First-principles data

- Sc3H2FBr3I3 in Cm: r2SCAN+D3(BJ) average bond length from H to its 3 closest atoms 2.142 Å, average bond length from F to its 3 closest atoms 2.206 Å